DFT results

Crystal; Space group; Method; Remark; Result
NbPd₆In; P4/mmm, tetragonal; r2SCAN; metallic, and in good metals electrons carry most of the heat; "B/G 2.30; speed of sound (longitudinal) 5.07 km/s; transverse elastic wave velocity vt 2.66 km/s; mean sound speed 2.97 km/s; characteristic Debye temperature Θ 354 K; minimum lattice thermal conductivity 0.93 W m⁻¹ K⁻¹"
Rb₃KNp₂Se₆; C2/m, monoclinic; r2SCAN+rVV10; -; modulus of the Np atomic spin moment with SO coupling 2.82 μ_B
RbZn(HSeO₃)₂Br; P2/c, monoclinic; r2SCAN; -; "effective hole mass along a direction tilted 3° from the c axis 2.2 m_e; effective hole mass along a direction tilted 3° from the normal to the b–c plane 2.8 m_e; hole mass along the b-axis 4.9 m_e"
IrPt₃Si₄; Pm, monoclinic; r2SCAN; metallic, and in good metals electrons carry most of the heat; "B/G 2.30; speed of sound (longitudinal) 5.10 km/s; transverse elastic wave velocity vt 2.68 km/s; mean sound speed 2.99 km/s; characteristic Debye temperature Θ 363 K; minimum lattice thermal conductivity 0.96 W m⁻¹ K⁻¹"
Ta₃V₃Sb₂; R32, rhombohedral; r2SCAN; -; "unscreened free-electron (Drude) plasma energy 1.96 eV; lowest plasmon energy 20.31 eV; opaque-surface solar absorptance α_sol 41 %; T_lum (film thickness 10 nm) 17 %; width of the hyperbolic region 0.00 eV; mean interband ε″ (800–2500 nm) 44"
La₆Au₂CO; P2₁/c, monoclinic; r2SCAN; -; "mean Bader charge on lanthanum atoms 1.32 e; mean Bader charge on gold atoms -2.21 e; mean Bader charge on carbon atoms -2.04 e; mean Bader charge on oxygen atoms -1.46 e"
Pd₃Pt₄Zn₂; C2/m, monoclinic; r2SCAN; -; "mean Bader charge on palladium atoms -0.10 e; mean Bader charge on platinum atoms -0.23 e; mean Bader charge on zinc atoms 0.61 e"
Ni19Si12; C2; r2SCAN; -; "average volume of nickel atoms by Bader partitioning 11.2 Å^3; average volume of silicon atoms by Bader partitioning 11.7 Å^3"